{"formula": "Ga6P2As3Sb", "sg": "Cm", "xc": "r2SCAN+D3(BJ)", "calculated direct gap E_g,dir [eV]": 0.727}